W at the Σ5 symmetric tilt grain boundary on the (310) plane with [001] tilt axis in fcc Cu, one solute atom per 0.81 nm² by r²SCAN (remark: only its sign was checked against measurements) → Rice-Wang change in the work of separation per solute atom (negative if embrittling) (solute left where the cleavage finds it) 1.63 eV, change in the work of separation per area (solute left where the cleavage finds it) 0.32 J/m²
transition state of the gas-phase reaction Hf(CH3O)3Cp + Si(NH2)4 → Hf(NHSi(NH2)3)(CH3O)3 + CpH, singlet path; second reactant: a molecular model of an amino group; surface modeled: silicon nitride by ωB97X-D3(BJ) (remark: another of the model's groups binds in the highest saddle, which may lie too low) → magnitude of the imaginary frequency 1155 cm-1, Hf-N distance (additional bond between the two reactants) 2.42 Å, Hf-N Mayer bond order (additional bond between the two reactants) 0.37, total Hirshfeld charge on the first reactant's atoms -0.13 e
bare Mo(110), reaction Hf(NMe2)4 → C8H23HfN4* + H* (by C-H scission; Hf(NMe2)4 = tetrakis(dimethylamido)hafnium) at a full inhibitor layer of butanal (bound by butanal → C4H7O* + ½ H2; 5.9 per nm²), 1.54 nm² cell, gas at 10 Pa by transition-state theory on r2SCAN+rVV10 (remark: not checked against measurements; a higher saddle may lie on the way; a product has no bond to the surface, and might desorb; with estimated vibrations) → log10 of the net rate per site in s⁻¹, ignoring competing reactions (150 °C) -33.2, log10 of the net rate per site in s⁻¹, ignoring competing reactions (250 °C) -28.1, log10 of the net rate per site in s⁻¹, ignoring competing reactions (350 °C) -24.5
SiCl3N(CH3)2* dissociation into SiCl2N(CH3)2* and Cl* on the Si-terminated C49-TiSi2(021) surface (a < c < b) by harmonic transition-state theory on RPBE//rev-vdW-DF2 (remark: the reactant is unbound in this method, so this means little) → log10 of the forward rate constant in s⁻¹ (200 °C) -0.1, log10 of the forward rate constant in s⁻¹ (300 °C) 1.9, log10 of the forward rate constant in s⁻¹ (400 °C) 3.4
the reaction Hacac* → acac* + H* on Co(0001), Hacac: acetylacetone (enol), acac: acetylacetonate by rev-vdW-DF2 (remark: this method missed its lab check) → activation barrier from the adsorbed reactant 0.73 eV, energy of the transition state relative to the gas-phase reactant -0.41 eV
an O vacancy near the interface of amorphous HfO2 on amorphous InGa3Zn2O8, 1.4 Å into the amorphous InGa3Zn2O8 from interface 1, at a site bonded to 2 Ga + 1 Hf by r²SCAN (remark: one site in one model; a metastable level in HSE06; the glass itself may hold the carrier; includes a wider rearrangement of the stack; not converged with the cell's size; the same calculation in HSE06 missed its lab check) → transition level above valence band of amorphous InGa3Zn2O8 (+1/0) 1.42 eV
gas-phase reaction Se(OMe)2 + H2O → Se(OH)(OMe) + MeOH by CCSD(T)//PBE0-D3(BJ) (remark: not checked against measurements) → reaction enthalpy at 298 K 17.1 kJ/mol
second transition state in the aqueous oxidation of the Si-Si bond of Si(GeH3)(SiH3)(OH)-SiH3 (a cluster model of SiGe) by H2O2, 3 further explicit waters, etchant at 1 mol/L, multistep oxidation; at this point: Si-O forms, Si-Si breaks, O-O breaks and 2 H transfers by B3LYP-D4/C-PCM → Si-Si distance (bond to the leaving group) 2.444 Å, magnitude of the imaginary frequency 356 cm-1
Si(110):H, reaction H* + H* → H2(g) (recombinative desorption) at two top atoms that surface each other across a trough (Ge-H and Ge-H), 1.25 nm² cell by r2SCAN+rVV10 (remark: not checked against measurements) → reaction energy (to the separated products) 1.74 eV, reaction energy (to the adsorbed products, before desorption) 1.72 eV, desorption energy of the gaseous product 0.02 eV
Al on the Hf sublattice at the 180° domain boundary on (100) in polar orthorhombic HfO2 (Pca2_1, No. 29), with the tetragonal pattern kept and the polar layers in register, charge -1, defect at (0, 0, 0) of the non-polar parent's cell, one defect per 51 Å² of wall, wall moving with oxygen staying in its cation tetrahedron by HSE06 on r2SCAN+rVV10 geometries (remark: not checked against measurements; the fixed cell favours places midway through a step; depends on the cell's width; uncorrected for its images' field, which can attract the wall) → barrier for the wall to step through the defect (easier direction) 0.167 eV, barrier for the wall to step through the defect (harder direction) 0.170 eV, highest overall climb for the wall to pass the defect (easier direction) 0.390 eV, highest overall climb for the wall to pass the defect (harder direction) 0.400 eV
short-circuited Cu(111)/ZrO2(111)/Cu(111) capacitor with the film in the ferroelectric Pca2_1 phase, 6 cation planes thick, fcc Cu strained to fit the film, abrupt single-domain model, polarization counted from cubic fluorite by RPBE on r2SCAN+rVV10 geometries (remark: the same calculation in HSE06 missed its lab check; the electrode is strained by up to 5.3%) → electron barrier (interface that the polarization points away from) 1.30 eV, electron barrier (interface that the polarization points toward) 1.18 eV, hole barrier (interface that the polarization points away from) 2.63 eV, hole barrier (interface that the polarization points toward) 2.76 eV
amorphous InGaZnO4, O atom (bonded to 2 In and 1 Zn; 1.82 Å from the defect) at interstitial H (charge -1; as a hydroxyl; nearest metals Ga at 2.5 Å, In at 2.6 Å, Zn at 2.8 Å, Zn at 2.9 Å and In at 3.1 Å) by r²SCAN (remark: not checked against measurements; a learned potential made the glass; it may ionize in a larger cell; metals trap two of the electrons, and in HSE06 such forms are almost never as stable as charge +1; without the cell's charged background, about 0.2 eV higher per unit of positive charge; with the core hole its sign may differ) → initial-state O 1s binding-energy shift (relative to its element's mean in the defect-free film) -0.20 eV, initial-state O 1s binding-energy shift (relative to the same atom without the defect) 0.34 eV
gas-phase reaction Te(iBu)2 → Te(iBu) + iBu by CCSD(T)//PBE0-D3(BJ) → bond dissociation enthalpy at 298 K 224.2 kJ/mol
gas-phase proton-transfer reaction Ir(CH2CHCH2)(CO)3 + CH3OH → Ir(CH3O)(CO)3 + CH3CHCH2 by transition-state theory with Eckart tunneling on ωB97M-V//ωB97X-D3(BJ) (remark: this method missed its lab check on rates) → log10 of the reaction probability per collision (100 °C, high-pressure limit) -17.1, log10 of the reaction probability per collision (200 °C, high-pressure limit) -14.7, log10 of the reaction probability per collision (300 °C, high-pressure limit) -13.1, log10 of the reaction probability per collision (400 °C, high-pressure limit) -11.9
NaHg2 in #191, r2SCAN structure by r2SCAN + Boltzmann transport with a constant mean free path (remark: this method missed its lab check; the lattice has imaginary phonons at 295 K in one or more functionals; the bands' parts of the mean Hall coefficient nearly cancel, so unequal scattering could change even its sign) → apparent carrier density from the size of the mean Hall coefficient at 295 K 18.6 ×10²² cm⁻³, Hall mobility at 295 K per nm of mean free path 0.252 cm²/(V s)
reaction Rh(acac)(cod)* → Rh(CH3C(O)CHC(CH2)O)(cod)* + H* on Rh(111) precovered with 1.3 acac per nm², 1.57 nm² cell, acac: acetylacetonate, cod: 1,5-cyclooctadiene by harmonic transition-state theory on optB88-vdW//rev-vdW-DF2 (remark: the same calculation in rev-vdW-DF2 missed its lab check on clean surfaces' barriers; may be too fast, as any rise to the separated fragments isn't counted) → log10 of the forward rate constant in s⁻¹ (200 °C) 7.6, log10 of the forward rate constant in s⁻¹ (300 °C) 8.5, log10 of the forward rate constant in s⁻¹ (400 °C) 9.2
SiOCH, modeled as methylated amorphous SiO2 with 2.8 Si-CH3 and 1.4 OH per nm², AsH3 adsorbed, 1.45 nm² cell by r2SCAN+rVV10 (remark: not checked against measurements; one patch of a glass that a learned potential made; the slab may have a lower form) → molecular adsorption energy (negative if bound) -0.38 eV
otherwise H-terminated Si(001)-(2×1) with rebonded SB steps, reaction AsH2* + H* → AsH* + H2(g) (elimination from an adsorbed fragment; the group's H leaves with the other site's H) at two neighbouring rebonded atoms at a step's foot (Si-AsH2 and Si-H), 4.73 nm² cell by r2SCAN+rVV10 (remark: not checked against measurements; a spin crossing wasn't calculated) → activation barrier 2.09 eV
the gas-phase dissociative ionization e⁻ + HI → I + H⁺ + 2 e⁻ by ωB97M-V//ωB97X-D3(BJ) (remark: not checked against measurements) → thermochemical threshold energy at 0 K 16.38 eV
gas-phase reaction Rh(iPr-amd)3 + NH3 → Rh(NH2)(iPr-amd)2 + HiPr-amd, iPr-amd: N,N'-diisopropylacetamidinato by transition-state theory on ωB97M(2)//PBE0-D3(BJ) (remark: not checked against measurements; the saddle lies below the separated products; the barrier from the reactants' complex may be much higher) → log10 of the rate per molecule in s⁻¹ under 100 Pa of the co-reactant (200 °C) -4.2, log10 of the rate per molecule in s⁻¹ under 100 Pa of the co-reactant (300 °C) -1.5, log10 of the rate per molecule in s⁻¹ under 100 Pa of the co-reactant (400 °C) 0.4
stepwise complex formation equilibrium [TiF4(H2O)2] + F⁻ ⇌ [TiF5(H2O)]⁻ + H2O in aqueous medium by ωB97M-V/SMD//B3LYP-D4 with 12 explicit outer waters plus a DLPNO-CCSD(T) correction found without them (remark: the same calculation in ωB97M-V/SMD missed its lab check; the method's mean absolute error on like measurements is 2.3 log units) → log10 of the binding constant at 25 °C 7.4
Pbca-phase Hf0.5Zr0.5O2:V (V on 12.5% of cation sites) with compensating cation vacancies on 3.12% of cation sites, stress-free, one quasi-random Zr14Hf13V4O64 cell by GGA-PBEsol (remark: not checked against measurements) → shortest edge of the pseudocubic cell 4.954 Å, middle edge of the pseudocubic cell 5.051 Å, longest edge of the pseudocubic cell 5.208 Å
gaseous Zn(vinyl)2, name: divinylzinc by ωB97X-D3(BJ) → zero-point energy 2.276 eV
elemental ruthenium, V_Ru-mediated Mg_Ru diffusion, path: the lowest for long-range travel by r²SCAN → migration barrier 2.30 eV
GaAs(110) at zero adsorbate coverage, etch step (*AsF)(*F)GaF2 → the surface without it + GaF3(g) (GaF3 leaving; once the site has reacted with 3 F2), 1.35 nm² cell by r2SCAN+rVV10 → zero-point correction to the reaction energy (to the separated products) -0.03 eV
monoclinic (P21/c) HfO2 with Ti on 9.38% of the cation sites, stress-free, one quasi-random Hf29Ti3O64 cell by GGA-PBEsol (remark: not checked against measurements) → calculated band gap (counting any defect levels) 2.9 eV
aqueous-phase reaction between CH3C(O)OOH and Si(OH)2(GeH3)2 forming CH3COOH and Si(OH)2(GeH3)(OGeH3), undissociated molecules at 1 mol/L in pure water, no explicit solvent by ωB97M-V/C-PCM//B3LYP-D4 (remark: checked against only a few measurements) → Gibbs energy of reaction at 25 °C -468.7 kJ/mol
B4 Zn0.67Mg0.33O with 4.17% S occupancy of the anion site, stress-free, one quasi-random Zn32Mg16O46S2 cell by LDA (remark: not checked against measurements) → electromechanical coupling kt² 12.1 %
amorphous Al2O3 with 7.2 OH per nm², Mo(CO)6 adsorbed on a full inhibitor layer of (dimethylamino)dimethyl(octyl)silane (bound by SiMe2(nOct)(NMe2) + H* → SiC10H23* + C2H7N; 2.7 per nm²), 1.11 nm² cell by ωB97M-V//r2SCAN+rVV10 (remark: not checked against measurements; one patch of a glass that a learned potential made; the slab has a lower form) → molecular adsorption energy (negative if bound) -0.77 eV
amorphous GeO2 network, reaction Ge-O + H2O → Ge-OH + H-O of one molecule with one Ge-O bond, at one 1.75 Å bond picked as typical, with the attacked Ge bonded to 4 O, and the leaving O to 2 Ge at an angle of 132° to the bond by transition-state theory on r2SCAN+rVV10 (remark: not checked against measurements; a learned potential made the glass; other bonds change too; may be several orders of magnitude too high; the attacked bond doesn't fully break; no tunnelling or back reaction) → log10 of the rate constant in s⁻¹ (once the molecule is beside the bond, 25 °C) -7.4, log10 of the rate per bond in s⁻¹ (in equilibrium with the gas at 1 bar, 25 °C) -7.4
monoclinic HfO2(001) after amination, with bridge-bonded NH2 at 3.8 nm⁻² and bridge-bonded OH at 3.8 nm⁻², surface Hf atom (bonded to 5 O and N, and to Br of the adsorbate; 1.2 Å below the adsorbate-free surface's top heavy atom) beside reacted HBr (split into Br (on Hf) and H (on O)), coverage 0.95 per nm² by r2SCAN ΔSCF on r2SCAN+rVV10 geometries (remark: its lab check passed, but had no case like this; the surface is metastable, as it has a lower form; other products may be lower; less sure for a transition metal in a compound) → core-level Hf 4f7/2 binding-energy shift (relative to the substrate's own line) -0.20 eV, initial-state part of the Hf 4f7/2 shift (relative to the substrate's own line) -0.28 eV, final-state (screening) part of the Hf 4f7/2 shift (relative to the substrate's own line) 0.08 eV
transition state in the aqueous cleavage of the Si-Cl bond of Si(OH)3-Cl by water (helped by HF), 3 further explicit waters, etchant at 1 mol/L, direct path with no adduct; at this point: Si-O forms, Si-Cl breaks and 2 H transfers by ωB97M-V/SMD//B3LYP-D4 → Si-Cl Wiberg bond order (bond to the leaving group) 0.75, intrinsic atomic orbital charge on the central Si 1.77 e, intrinsic atomic orbital charge on the leaving Cl -0.44 e, Si-O Wiberg bond order (forming bond) 0.20